Simulation summary

Task: estimate the ωB97X-D3(BJ) result for the gas-phase silylation Pt(MeCp)(CH3)3 + SiH4 → Pt(MeCp)(SiH3)(CH3)2 + CH4.
Answer: S(products) − S(reactants) at 298 K and 1 bar -12.6 J/(mol K) and vibrational zero-point term in ΔrH 6.3 kJ mol⁻¹

Task: estimate the ωB97X-D3(BJ) result for the gas-phase silylation MoCl4 + SiH2Cl2 → Mo(SiHCl2)Cl3 + HCl.
Answer: S(products) − S(reactants) at 298 K and 1 bar -7.2 J/(mol K) and vibrational zero-point term in ΔrH -5.1 kJ mol⁻¹

Q: What does ωB97X-D3(BJ) give for the gas-phase reaction NH3 + SiF(OSiH3)3 → HF + Si(NH2)(OSiH3)3 (second reactant: a molecular model of a fluoride; surface modeled: silica)?
A: The S(products) − S(reactants) at 298 K and 1 bar is 6.2 J/(mol K) and the vibrational zero-point term in ΔrH is -5.2 kJ mol⁻¹.

Q: What does ωB97X-D3(BJ) give for the gas-phase protolysis NiCp2 + HCOOH → Ni(HCOO)Cp + CpH?
A: The S(products) − S(reactants) at 298 K and 1 bar is 34.2 J/(mol K) and the vibrational zero-point term in ΔrH is -2.6 kJ mol⁻¹.

Task: estimate the ωB97X-D3(BJ) result for the gas-phase addition Ta((CH3)3CN)(N(CH3)2)3 + SiH4 → TaH(SiH3NC(CH3)3)(N(CH3)2)3.
Answer: S(products) − S(reactants) at 298 K and 1 bar -173.9 J/(mol K) and vibrational zero-point term in ΔrH 14.7 kJ mol⁻¹

Task: estimate the ωB97X-D3(BJ) result for the reaction of RhCl(PF₃)₂ with HI to form RhI(PF₃)₂ and HCl in the gas phase.
Answer: S(products) − S(reactants) at 298 K and 1 bar -7.2 J/(mol K) and vibrational zero-point term in ΔrH 2.2 kJ mol⁻¹

Task: estimate the ωB97X-D3(BJ) result for H + IrCl(CO)₃ → HCl + Ir(CO)₃ (abstraction, gas phase).
Answer: S(products) − S(reactants) at 298 K and 1 bar 46.9 J/(mol K) and vibrational zero-point term in ΔrH 10.7 kJ mol⁻¹

Task: estimate the ωB97X-D3(BJ) result for the gas-phase oxidative addition Ir(acac) + CH3CH2I → Ir(C2H5)(acac)I (acac: acetylacetonate).
Answer: S(products) − S(reactants) at 298 K and 1 bar -183.2 J/(mol K) and vibrational zero-point term in ΔrH 1.5 kJ mol⁻¹

Task: estimate the ωB97X-D3(BJ) result for the gas-phase formation of Zn(C₂H₅)(SiH₃) and C₂H₆ from Zn(C₂H₅)₂ and SiH₄ by silylation.
Answer: S(products) − S(reactants) at 298 K and 1 bar 12.4 J/(mol K) and vibrational zero-point term in ΔrH 8.7 kJ mol⁻¹

Q: What does ωB97X-D3(BJ) give for the gas-phase reaction Si(CH3)3(NHSi(CH3)3) + Si(CH3)(OSiH3)3 → Si(CH3)4 + Si(CH3)3(NHSi(OSiH3)3) (second reactant: a molecular model of a methyl; surface modeled: a low-k organosilicate)?
A: The S(products) − S(reactants) at 298 K and 1 bar is -16.6 J/(mol K) and the vibrational zero-point term in ΔrH is -0.2 kJ mol⁻¹.

Q: What does ωB97X-D3(BJ) give for H + SiH₄ → H₂ + SiH₃ (abstraction, gas phase)?
A: The S(products) − S(reactants) at 298 K and 1 bar is 28.4 J/(mol K) and the vibrational zero-point term in ΔrH is 0.0 kJ mol⁻¹.

Q: What does ωB97X-D3(BJ) give for the gas-phase protolysis WCl5 + CH3OH → W(CH3O)Cl4 + HCl?
A: The S(products) − S(reactants) at 298 K and 1 bar is -4.6 J/(mol K) and the vibrational zero-point term in ΔrH is -9.5 kJ mol⁻¹.